Simulation summary

formula; symmetry; system; functional; remark; result
gas-phase ion-pair formation e⁻ + GeMe2(tBu) → GeMe2⁻ + tBu⁺ + e⁻; -; -; r²SCAN-D4//ωB97X-D3(BJ); not checked against measurements; 0 K thermochemical threshold energy 7.72 eV
amorphous oxide with a metal composition of In:Ga:Zn = 2:3:1; -; "In atom (bonded to 5 O; 2.94 Å from the defect) at interstitial H (charge +1; as a hydroxyl; nearest metals Ga at 2.4 Å, In at 2.6 Å, In at 2.9 Å, Zn at 3.0 Å and Ga at 3.1 Å)"; HSE06 on r²SCAN geometries; "such values missed their lab check, which had only other elements; a learned potential made the glass; includes a lasting rearrangement of the glass"; ¹¹⁵In quadrupole coupling C_Q (eQV_zz/h) 247 MHz
single Sn adatom on suspended graphene with a Stone–Wales (55-77) defect; -; at its adsorption site; r²SCAN+rVV10; -; "atoms-in-molecules (AIM) charge on Sn 0.77 e; site-projected moment of Sn (Hirshfeld scheme) 0.00 μ_B; spin moment of the whole cell (N↑ − N↓) 0 μ_B; shortest Sn-C distance 2.29 Å"
hydroxylated m-ZrO2(-111) with 4.5 × 10¹⁴ bridging OH/cm²; -; "reaction [C4H8O]H* + HfCl4 → [C4H8O]HfCl3* + HCl at a full inhibitor layer of butanal (bound by butanal + H* → C4H9O*; 3.0 per nm²), less one molecule per cell,, lateral cell area: 1.33 nm²"; optB88-vdW//r²SCAN+rVV10; not checked against measurements; ΔE_rxn (separated reactants → separated products) -0.59 eV
(0001)-oriented β-Si3N4 with 6.0 NH2 and 6.0 NH surface species per nm²; -; gain peak (mostly the scissor of NH2 bonded to Si) in the infrared difference spectrum (after less before, reacting groups only, field normal to the surface, 20 cm-1 line width) of the step N-H* + Hf(NMe2)4 → N-Hf(NMe2)3* + HNMe2, lateral cell size 1.5 nm²; r²SCAN+rVV10; "such values missed their lab check in r2SCAN+rVV10; the product may have lower forms"; vibrational frequency in the harmonic approximation 1560 1/cm
gaseous PtO2; -; name: platinum dioxide; B2GP-PLYP-D3(BJ)//ωB97X-D3(BJ); "this method's mean absolute error is over its lab check's limit; the double hybrid and the other functionals disagree"; ionization energy (adiabatic) 13.03 eV
dehydrated amorphous SiO2 with strained, exposed Si sites and 1.4 free OH/nm²; -; "surface Si atom (bonded to 4 O, and to S of the adsorbate; 1.5 Å below the adsorbate-free surface's top heavy atom) beside intact adsorbed MeSH, 0.69 nm⁻² coverage"; r²SCAN+rVV10; "one small patch, and a learned potential made the glass; the surface is metastable, as it has a lower form"; "d_min(Si–O) 1.69 Å; largest bonded Si–O distance 1.73 Å; distance from surface Si to the bonded S atom of the adsorbate 2.33 Å"
complex formed by ZrCl4 and SiH3N(CH3)2 in the gas phase before they exchange ligands to produce Zr(N(CH3)2)Cl3 and SiH3Cl; -; singlet state; ωB97M-V//ωB97X-D3(BJ); not checked against measurements; enthalpy at 298 K with respect to the infinitely separated reactants -77.1 kJ mol⁻¹
isolated neutral La–Os atom pair; -; zero of energy at infinitely separated atoms, lowest electronic state obtained; scalar-relativistic LDA; "not checked against measurements; lacks spin-orbit coupling, which matters here"; "V(r = 1.1 Å) 186.2 eV; V(r = 1.2 Å) 111.7 eV; V(r = 1.3 Å) 65.49 eV; V(r = 1.4 Å) 36.54 eV; V(r = 1.5 Å) 18.33 eV; V(r = 1.6 Å) 6.940 eV"
amorphous oxide with a metal composition of In:Ga:Zn = 2:1:3; -; "O atom (bonded to 1 In and 3 Zn; 2.47 Å from the defect) at an O vacancy (charge +2; the missing O was bonded to 1 In, 1 Ga and 2 Zn; nearest metals Zn at 2.1 Å, Zn at 2.2 Å, In at 2.4 Å, Ga at 2.5 Å and In at 3.0 Å)"; HSE06 on r²SCAN geometries; "such values missed their lab check; a learned potential made the glass"; oxygen-17 quadrupolar coupling C_Q 1.30 MHz
low-density a-InGaZnO4 model with ρ = 5.53 g·cm⁻³; -; "O atom (bonded to 2 In and 1 Zn; to 3 In without the defect; 2.87 Å from the defect) at an O vacancy holding one H (charge -1; as H on metal; the missing O was bonded to 3 In and 1 Ga; nearest metals Ga at 1.9 Å, In at 2.6 Å, In at 2.7 Å, In at 3.1 Å and Ga at 3.2 Å)"; LAK on r²SCAN geometries; "such values missed their lab check; a learned potential made the glass; metals trap two of the electrons, and in HSE06 such forms are almost never as stable as charge +1; includes a lasting rearrangement of the glass"; oxygen-17 quadrupolar coupling C_Q 2.65 MHz
hexagonal TaSi2; P6_222; free-standing (0001) nanofilm (thickness 0.44 nm), [10-10] transport, 2 ML slab, 300 K; r2SCAN meta-GGA; not checked against measurements; "width-normalised Sharvin conductance G_Sh/W 4.74 G₀/nm; area-normalized ballistic conductance 0.840 ×10¹⁵ S/m²; ballistic conductance per unit area relative to bulk 2.36; relative conductivity σ/σ_bulk (constant-τ approximation, same τ for both) 2.95"
RuH(PF2)2(PF3)2* → RuH(PF2)(PF3)2* + PF2* on Ru(0001); -; -; optB88-vdW//rev-vdW-DF2; "the same calculation in rev-vdW-DF2 missed its lab check; a bond is so stretched that an adsorbate may be little more than its pieces; the saddle has no imaginary mode on a rigid slab; the path may not begin at the reactant's pose"; barrier height from the adsorbed reactant to the transition state 0.16 eV
ring-opening step cyclo[CCCH2CH2CH(O)CCHCH2]* -> CCHCH2CCCH2CH2CHO* on the Ir(211) surface; -; -; harmonic transition-state theory on r²SCAN+rVV10//rev-vdW-DF2; the same calculation in rev-vdW-DF2 missed its lab check on barriers; "log10 k_fwd (s⁻¹) at 200 °C 5.0; log10 k_fwd (s⁻¹) at 300 °C 6.6; log10 k_fwd (s⁻¹) at 400 °C 7.7; log10 k_r (s⁻¹) for the reverse reaction at 300 °C -0.6"
the aqueous cleavage of the Si-O bond of Si(C3H7)(OH)2-OSiH3 (a cluster model of a low-k film or a silane's monolayer) by HF; -; 3 further explicit waters, etchant at 1 mol/L, associative path; r²SCAN-D4/SMD//B3LYP-D4; "this method missed its lab check; in ωB97M-V/SMD it lies below a neighboring minimum, so is no barrier from that side"; "relative Gibbs energy of TS2 (hydrogen transfer, 25 °C, separated reactants as zero) 45.9 kJ mol⁻¹; Gibbs free energy of TS3 (Si-O bond cleavage) relative to the separated reactants at 25 °C 48.3 kJ mol⁻¹"
orthorhombic TiSi2; Fddd; native silicon interstitial (Si_i), Si-Si dumbbell interstitial at an Si site, most stable configuration found, cell setting a < b < c; r2SCAN meta-GGA; -; "Ω_rel (supercell size: 96 sites) 17.8 Å³; Bader charge of the Si interstitial -0.82 e"
reaction RhCp(CO)2(g) + AlI3(g) + 1/2 H2(g) → RhAl(s) + CpH(g) + 2 CO(g) + 3/2 I2(g); -; -; ωB97M-V with measured sublimation enthalpies and rev-vdW-DF2's formation energy of the solid; this method missed its lab check; reaction enthalpy at 298 K 1.21 eV
Cu(111) (clean surface); -; reaction Hf(OiPr)4 → Hf(OiPr)3* + OiPr* (Hf(OiPr)4 = tetraisopropoxohafnium), cell footprint 1.48 nm², gas pressure set to 10 Pa; transition-state theory on optB88-vdW//r²SCAN+rVV10; r2SCAN+rVV10 missed its lab check on sticking probabilities; log10 of the first-order rate constant for reaction of the adsorbed species, in s⁻¹, at 250 °C 6.2
the gas-phase dissociative electron attachment e⁻ + IrMe(CO)4 → IrMe(CO)3⁻ + CO; -; -; ωB97M-V//ωB97X-D3(BJ); not checked against measurements; 0 K thermochemical threshold energy -0.35 eV
an extra Ru atom in organosilicate glass (SiCOH) with two methyl groups to three Si; -; charge +1, mean over cells; r²SCAN+rVV10 on r²SCAN geometries; "not checked against measurements; the glass is a bond-switching model"; activation barrier for moving 10 Å from the ground-state site 0.72 eV
substitutional Sb on the Si site at the Si-terminated CoSi2(111)/β-Si3N4(0001) coincidence interface; -; substitutional solute on the Si sublattice at 0.7 Å from the interfacial plane, 0.49 nm² per solute, 4:1 supercell matching, rotation 0°, in-plane strain in Si3N4 of -1.2% and -1.2%; r2SCAN meta-GGA; "not checked against measurements; an idealized interface, with no sites tried inside the Si3N4"; ΔE_seg from a substitutional site in bulk CoSi2 (negative = attractive) 0.03 eV
single Zn atom on freestanding GaS monolayer with one S vacancy in the top S layer; -; at the global energy minimum; r²SCAN+rVV10; a lower state that displaces an atom of the sheet isn't counted; "z coordinate relative to the sheet's mid-plane -1.41 Å; atoms-in-molecules (AIM) charge on Zn 0.79 e; site-projected moment of Zn (Hirshfeld scheme) 0.00 μ_B; spin moment of the whole cell (N↑ − N↓) 0 μ_B; shortest Zn-S distance 2.28 Å; shortest Zn-Ga distance 2.60 Å"
gas-phase reaction ZrEt(NMe2)3 → ZrEt(NMe2)2 + NMe2; -; -; PBE0-D3(BJ); not checked against measurements; "bond dissociation energy at 298 K (as an enthalpy) 361.4 kJ mol⁻¹; reaction entropy at 298 K and 1 bar 191 J/(mol K)"
CH2/Si(100) adsorption system, bare p(2×2) substrate with buckled dimers; -; 0.85 intact molecules per nm²; r²SCAN+rVV10; -; "Bader charge on the adsorbate (net, positive for electron loss) -1.35 e; adsorption-induced vacuum level shift -0.28 eV; absolute Hirshfeld spin moment of the adsorbate 0.00 μ_B"
β-Ga2O3; -; substitutional tellurium impurity at the oxygen site (Te_O), 4-fold Ga-coordinated O site, mean distance 2.01 Å, total magnetic moment 0 μB for q = +6 and 1 μB for q = +5, metastable configuration for q = +5; r2SCAN meta-GGA; "it has rearranged away from the named sites; the same atoms are lower as another defect; one charge is never the lowest (negative U); an unsure charge correction; such values missed their lab check"; "E_rel (q = +6, from the q = +5 geometry) 1.66 eV; dimensionless Huang–Rhys coupling constant S for the defect relaxing in charge state +6 from its charge +5 geometry 34; effective phonon energy at charge +6, +6/+5 configuration coordinate 46 meV; effective phonon energy at charge +5, +6/+5 configuration coordinate 34 meV"
gas-phase dissociative electron attachment e⁻ + TiCl2(NEt2) → TiCl(NEt2)⁻ (rearranged) + Cl; -; -; ωB97M-V//ωB97X-D3(BJ); not checked against measurements; 0 K thermochemical threshold energy 4.08 eV
α-quartz GeO2; -; vacancy–hydrogen complex (v_O–H_i), lowest formation energy configuration for each q; HSE06 hybrid DFT; not checked against measurements; "lowest eigenvalue of the elastic dipole tensor in charge state +1, with the Fermi level at the VBM (positive for lattice expansion) -7.3 eV; intermediate principal component of the defect elastic dipole in charge state +1, Fermi energy at the valence-band maximum, positive for a defect that expands the host -2.3 eV; largest principal elastic dipole component, q = +1, Fermi level referenced to and set at the VBM (positive sign for lattice dilation) 1.5 eV"
V_O near the a-HfO2/a-InGa3Zn2O8 interface; -; 0.7 Å into the amorphous InGa3Zn2O8 from interface 1, total charge 0, reaction: the O vacancy + H2 → 2 H on its cations; r2SCAN meta-GGA; "one path at one site in one model; an end point may not be fully relaxed; not checked against measurements"; energy of the reaction-path starting point relative to the neutral site and H2 at infinite separation 0.30 eV
CNH2* → NH2* + C* on Si-terminated Mo3Si(110); -; -; rev-vdW-DF2; not checked against measurements; ΔE_r (each adsorbed species calculated separately) 0.06 eV
gaseous butanol (BuOH); -; C atom (bonded to 2 H, O and C), in the isolated-molecule limit; HSE06 ΔSCF on r²SCAN+rVV10 geometries; -; "C 1s binding energy (referenced to the vacuum level, calibrated to one measured line) 292.13 eV; C 1s chemical shift referenced to the carbon atom bonded to 4 H in the free CH4 molecule 1.29 eV"
gaseous SbCl4; -; name: antimony tetrachloride; ωB97X-D3(BJ); -; "Hirshfeld charge q(Sb) 0.54 e; Hirshfeld q_min(Cl) -0.16 e; most positive Cl net atomic charge by Hirshfeld partitioning -0.11 e; Hirshfeld spin population ρ_spin(Sb) 0.31; minimum Cl atomic spin population (Hirshfeld) 0.05; highest Hirshfeld atomic spin density on any Cl atom 0.29"
SrTiO3 (perovskite, 8 f.u. cell, 1 Ge in place of Ti); -; stress-free R-3 crystal, a ≤ b ≤ c along the pseudocubic cell edges; r²SCAN+rVV10; "not checked against measurements; functionals disagree on whether it's polar; its symmetry isn't settled; omits the quantum motion that keeps real SrTiO3 non-polar; includes local shifts around the defects"; ionic polarization calculated from formal charges 0.0 μC/cm2